cubic TiFe (Pm-3m), (110) surface, 16.5 Å slab; WC (remark: doubtful: it includes the strain energy of another functional's geometry); surface energy γ 2.80 J/m^2
tetragonal TaNbN (P4/nmm), (100) surface, 7.8 Å slab; DFT-PBE; surface energy γ 2.36 J/m^2
HfZrO4 (P21), (100) surface, 15.1 Å film; PET-OMAD-S (machine-learned potential); surface energy γ 1.86 J/m^2
trigonal Sn<sub>2</sub>CGe (P3m1), (11-20) surface, 5.9 Å slab; DFT-PBEsol (remark: doubtful: it includes the strain energy of another functional's geometry); surface energy γ 0.42 J/m^2
BaSrSi4 (I-4m2), (100) surface, 6.7 Å film; vdW-DF-cx (remark: doubtful: it includes the strain energy of another functional's geometry); surface energy γ 1.06 J/m^2
orthorhombic In<sub>2</sub>O<sub>3</sub> (indium(III) oxide) (Pbcn), (100) surface, 8.0 Å slab; DFT-PBEsol; surface energy γ 1.13 J/m^2
hexagonal Mg<sub>5</sub>In (P-62m), (10-10) surface, 9.6 Å slab; PET-OMat-S (machine-learned potential); surface energy γ 0.66 J/m^2
hexagonal HfN (hafnium nitride) (P6<sub>3</sub>/mmc), (10-10) surface, 5.4 Å slab; DFT-PBEsol; surface energy γ 2.34 J/m^2
tetragonal LaNi<sub>2</sub>Ge<sub>2</sub> (I4/mmm), (100) surface, 8.3 Å slab; DFT-PBEsol; surface energy γ 1.42 J/m^2
monoclinic RbFeS<sub>2</sub> (C2/c), (001) surface, 9.5 Å slab; DFT-PBEsol; surface energy γ 0.55 J/m^2
rhombohedral ZnSnBi<sub>2</sub> (R3m), (11-20) surface, 9.2 Å slab; DFT-PBEsol; surface energy γ 0.43 J/m^2
MgSiN2 (R-3m), (11-20) surface, 8.5 Å film; DFT (LDA) (remark: doubtful: it includes the strain energy of another functional's geometry); surface energy γ 2.73 J/m^2
reidite (zirconium silicate) (I4<sub>1</sub>/a), (001) surface, 13.3 Å slab; DFT-PBE; surface energy γ 0.84 J/m^2
orthorhombic PtSn<sub>4</sub> (Ccce), (001) surface, 12.8 Å slab; rev-vdW-DF2 (remark: doubtful: it includes the strain energy of another functional's geometry); surface energy γ 0.82 J/m^2
orthorhombic InGaAlP<sub>3</sub> (Imm2), (010) surface, 9.9 Å slab; PET-OMat-S (machine-learned potential); surface energy γ 0.73 J/m^2
CoF2 (P42/mnm), (100) surface, 4.6 Å film; DFT-PBEsol; surface energy γ 0.66 J/m^2